Within r2SCAN+rVV10, monoclinic SnPbSr [P2/m] is found to have a shear modulus of 20 GPa and a Young's modulus of 51 GPa.

Within r2SCAN+rVV10, Y4TiF16 [P-1] is found to have a shear modulus of 24.5 GPa and a Young's modulus of 61.9 GPa.